Computed values

## clean (110) surface of tungsten, reaction Ru(tmm)(CO)3 → C7H5O3Ru* + H* (by C-H scission; Ru(tmm)(CO)3 = tricarbonyl(trimethylenemethane)ruthenium) at a full inhibitor layer of aniline (bound by aniline → C6H6N* + ½ H2; 2.0 per nm²), less one molecule per cell,, supercell area of 1.48 nm²
rev-vdW-DF2//r²SCAN+rVV10 results
remark: not checked against measurements
transition-state energy referenced to the reactants at infinite separation: -5.11 eV
barrier height measured from the adsorbed state: 0.35 eV
ΔE‡ shift of the TS level by the inhibitor (inhibited − uninhibited, best site on each): -0.11 eV
E(adsorbed products) − E(separated reactants): -6.08 eV

## boron nitride (F-43m), F on the N site (F_N), neutral point defects, number density 1·10²⁰ cm⁻³
r²SCAN + T-matrix and Boltzmann transport results
remark: this method missed its lab check; rough, as a distortion around the defect is nearly unstable
average inverse relaxation time for phonon-defect scattering at 3 THz (force-constant change ΔK only): 1.6 ns⁻¹
average inverse relaxation time for phonon-defect scattering at 4 THz (force-constant change ΔK only): 9.1 ns⁻¹
average inverse relaxation time for phonon-defect scattering at 6 THz (force-constant change ΔK only): 530 ns⁻¹
average inverse relaxation time for phonon-defect scattering at 8 THz (force-constant change ΔK only): 93 ns⁻¹
average inverse relaxation time for phonon-defect scattering at 12 THz (force-constant change ΔK only): 73 ns⁻¹
average inverse relaxation time for phonon-defect scattering at 16 THz (force-constant change ΔK only): 140 ns⁻¹

## nitrogen incorporated in place of oxygen in a low-density amorphous InGaZnO4 network (mass density 5.53 g/cm³), in place of an O atom that was bonded to Zn at 1.84 and 1.87 Å and In at 2.11 Å, Fermi level at the bottom of the conduction band, with 1/2 N2 and 1/2 O2 as references
DFT-HSE06 results
remark: a learned potential made the glass; not checked against measurements, and a related check on crystals missed; a single hole may be bound too weakly; one site in one model; may include the glass's own relaxation
formation energy of the defect in the 0 charge state: 4.42 eV

## substitutional La_Hf defect at the (010) 180° domain wall of Pca2_1 Hf0.5Zr0.5O2, with the tetragonal pattern kept and the polar layers in register, cations ordered in planes that alternate along c, at +1% biaxial strain across the polar axis, charge -1, defect at (0, 0, 0) of the non-polar parent's cell, one defect per 53 Å² of wall
r²SCAN+rVV10 results
remark: not checked against measurements; uncorrected for its images' field, which can attract the wall
trapping energy of the defect at the domain wall, positive if attractive: 0.165 eV
unsigned energy difference of the defect between the two domains: 0.000 eV

## gas-phase reaction SiCl3(CH2CH2CH3) + SiF(OH)(OSiH3)2 → SiCl2(CH2CH2CH3)(OSiF(OSiH3)2) + HCl, second reactant: a molecular model of a silanol beside a fluoride; surface modeled: silica
transition-state theory with Eckart tunneling on r²SCAN-D4//ωB97X-D3(BJ) results
remark: not checked against measurements; part of the path wasn't followed, so the barrier may be higher
log10 of the high-pressure-limit rate constant (cm³ molecule⁻¹ s⁻¹) at 100 °C: -26.2
log10 of the high-pressure-limit rate constant (cm³ molecule⁻¹ s⁻¹) at 200 °C: -24.4
log10 of the high-pressure-limit rate constant (cm³ molecule⁻¹ s⁻¹) at 300 °C: -23.2
log10 of the high-pressure-limit rate constant (cm³ molecule⁻¹ s⁻¹) at 400 °C: -22.3

## isolated Zr atom on substrate-free 1H-NbS2 single layer with a through-thickness S divacancy, one S atom missing from each face at the same lateral site, at the saddle point for penetration through the sheet
rev-vdW-DF2 results
deformation energy, E_def, of the 2D sheet: 2.60 eV

## Si(100)-(2×1), with one H on each dimer atom, reaction Si-H* + PCl3 → Si-Cl* + PHCl2, 1.18 nm² cell
r²SCAN+rVV10 results
remark: not checked against measurements
E(adsorbed products) − E(separated reactants): -0.88 eV
overall reaction energy, separated reactants to separated products: -0.58 eV
energy cost of desorbing the volatile by-product: 0.30 eV

## the gas-phase dissociative ionization e⁻ + GaBr → Ga⁺ + Br + 2 e⁻
B2GP-PLYP-D3(BJ)//ωB97X-D3(BJ) results
remark: not checked against measurements
thermochemical threshold at 0 K: 10.13 eV

## 5-atom ruthenium nucleus on the surface of monolayer WSe2, no chemical reaction with the support
r²SCAN+rVV10 results
remark: this method missed its lab check
energy of the heaped or upright form less the flat-lying form: -1.71 eV

## short-circuited Ti/wz-AlN/Ti heterostructure with all layers (0001)-oriented, 8 cation planes thick, hcp Ti strained to fit the film, single domain, planes counted from the interface that the polarization points away from
r²SCAN+rVV10 results
remark: not checked against measurements; the electrode is strained by up to 5.9%; an interface reacted
average Bader charge of the cations in cation plane 7: 2.20 e
average Bader charge of the cations in cation plane 8: -0.76 e

## zinc-blende SiGe (F-43m), interstitial Si (Si_i), an ordered alloy, charge +2, Td symmetry, local vibrational mode: the 2nd highest of 2 found about its light atoms, mostly of atoms other than the defect's Si, 3-fold degenerate, in a phonon gap
PBEsol at r²SCAN's lattice results
remark: its lab check passed, but had no case like this; further local modes may be missing
harmonic vibrational frequency (64-site supercell, single k-point): 322 cm-1

## amorphous SiO2 surface bearing 4.1 Si-CH3 groups per square nanometer, etch step (*O)3Si(CH3) + HF(g) + HF(g) → (*O)2SiF(CH3) + *OH + HF(g) (HF breaking the Si-O back bond, with a second HF as the proton's relay), scission of the 1.62 Å bond at the Si with starting bonds Si-O 1.62, 1.64, 1.67 Å and Si-C 1.85 Å, in-plane cell area 1.45 nm²
transition-state theory on r²SCAN+rVV10 results
remark: this method missed its lab check on barriers; may include the release of crowding strain; one patch of a glass that a learned potential made; one site of one small amorphous model
decadic logarithm of the barrier-crossing rate constant in s⁻¹ from the adsorbed state at 25 °C: -0.3
decadic logarithm of the barrier-crossing rate constant in s⁻¹ from the adsorbed state at 250 °C: 4.5
decadic logarithm of the barrier-crossing rate constant in s⁻¹ from the adsorbed state at 600 °C: 6.9

## amorphous mixed oxide of indium, gallium and zinc in the atomic proportions 2:1:3, O atom (bonded to 2 In and 1 Zn; 3.55 Å from the defect) at an O vacancy holding two H (charge 0; as two H on metals; the missing O was bonded to 1 In, 1 Ga and 2 Zn; nearest metals Ga at 1.9 Å, Zn at 2.1 Å, Zn at 2.1 Å, In at 2.4 Å and Zn at 3.3 Å)
HSE06 on r²SCAN geometries results
remark: such values missed their lab check; a learned potential made the glass; the sign means little, as η is near 1
¹⁷O quadrupole coupling constant (C_Q): 4.05 MHz

## clean (110) surface of RuAl, C atom (bonded to H, N and 2 C; one of 2 alike) of intact adsorbed SiH3(NiPr2), θ = 1.00 nm⁻²
r²SCAN+rVV10 results
remark: at best metastable, as a reacted form is lower
carbon–hydrogen bond length: 1.10 Å
carbon–nitrogen bond length: 1.47 Å
C–C bond length: 1.53 Å
height above the topmost non-hydrogen atom of the adsorbate-free surface: 3.5 Å

## wurtzite-structure GaN with 8.33% of its cation sites occupied by Gd, no applied stress, one quasirandom Ga44Gd4N48 supercell, single-domain homogeneous reversal by way of the h-BN-type structure
r²SCAN+rVV10 results
remark: 4f levels left out
V_TS per cation: 23.23 Å3
c/a ratio at the transition state: 1.406
calculated E_g (at the transition state): 1.7 eV

## (001)-oriented anatase TiO2/SiO2 superlattice, repeated bilayers of 1 and 1 cation planes, free of stress, I-4m2 symmetry, axes follow the ideal anatase cell, labeled so that a ≤ b
PBEsol on r²SCAN+rVV10 geometries results
remark: this method missed its lab check
electronic contribution to the permittivity along a: 4.91
optical dielectric constant along the b axis: 4.91
high-frequency dielectric constant along c: 5.20

## N(CH3)2 on Si-terminated NiSi2(111)
rev-vdW-DF2 results
nearest surface Si distance from adsorbate N: 1.74 Å
r_max(C–H), adsorbate-internal bonds: 1.11 Å
r_max(C–N), adsorbate-internal bonds: 1.46 Å

## the gas-phase reaction Nb(NtBu)(NEtMe)3 → Nb(NtBu)(NEtMe)2 + NEtMe
a collision-limit estimate on ωB97M(2)//PBE0-D3(BJ) results
remark: not checked against measurements
log10 of the upper-bound first-order rate constant (s⁻¹) in the high-pressure limit at 200 °C: -18.6
log10 of the upper-bound first-order rate constant (s⁻¹) in the high-pressure limit at 300 °C: -11.7
log10 of the upper-bound first-order rate constant (s⁻¹) in the high-pressure limit at 400 °C: -6.9

## pristine iridium (111) substrate, O atom (bonded to C, and to Ir of the surface; accepting an H bond from O) of intact adsorbed acetylacetone (enol), θ = 0.98 nm⁻²
r²SCAN+rVV10 results
oxygen–carbon bond length: 1.40 Å
d(O–Ir_surf): 2.04 Å
accepted H-bond length (H···acceptor, O donor): 1.60 Å
height above the topmost non-hydrogen atom of the adsorbate-free surface: 2.0 Å

## β-silicon nitride, Ta on the Si site (Ta_Si), charge +1, atom: N with 2 Si at 1.75 Å and 1 Ta at 1.92 Å, 1.9 Å from the defect
r²SCAN ΔSCF results
remark: such values missed their lab check
N 1s core-level shift relative to the same site in the perfect crystal: 0.69 eV
N 1s core-level shift with respect to the site-averaged pristine bulk value: 0.79 eV
initial-state contribution to the N 1s core-level shift relative to the same site in the perfect crystal: 1.08 eV
final-state relaxation contribution to the N 1s BE shift from the perfect-lattice value at the same site: -0.39 eV

## surface reaction Al(C2H5)3I(ads) + TaI4(ads) → Al(C2H5)2I(ads) + Ta(C2H5)I4(ads) on Al-terminated Al3Ta(110)
optB88-vdW//rev-vdW-DF2 results
remark: this method puts whole depositions too far uphill
energy of reaction with all species adsorbed separately: 0.59 eV

## 3C-SiC (F-43m), vacancy of C next to a vacancy of Si, 3C polytype, charge 0, spin 1, about C3v symmetry, nucleus: Si with 4 C at 1.83 to 1.91 Å, 1.83 Å from the atom with the most spin, mean of 3 alike
PBEsol on HSE06 geometries results
local spin population from Voronoi analysis: 0.007 electrons

## reaction Co(acac)3(g) + Al(C2H5)3(g) → CoAl(s) + 15/2 C2H4(g) + 6 CO(g) + 3 H2(g), acac: acetylacetonate
r²SCAN+rVV10//rev-vdW-DF2 results
remark: this method missed its lab check, putting depositions too far uphill
electronic energy of reaction: 14.41 eV
free energy of reaction, ΔG_r, at 200 °C and a partial pressure of 1 bar for each gas: 2.51 eV
free energy of reaction, ΔG_r, at 300 °C and a partial pressure of 1 bar for each gas: 0.36 eV
free energy of reaction, ΔG_r, at 400 °C and a partial pressure of 1 bar for each gas: -1.77 eV

## bare Rh(111), surface Rh atom (bonded to H and 9 Rh; level with the adsorbate-free surface's top heavy atom; one of 6 alike) beside reacted GeH4 (split into GeH (on Rh) and 3 × H (on Rh)), coverage 1.01 per nm²
r²SCAN ΔSCF on r²SCAN+rVV10 geometries results
remark: its lab check passed, but had no case like this; other products may be lower
E_B(Rh 3d5/2) (E_F = 0, calibrated to one experimental line): 306.84 eV
Rh 3d5/2 relative binding energy (substrate line set to zero): -0.38 eV
initial-state Rh 3d5/2 chemical shift referenced to the substrate signal: -0.43 eV
relaxation contribution to the Rh 3d5/2 chemical shift with respect to the substrate peak: 0.05 eV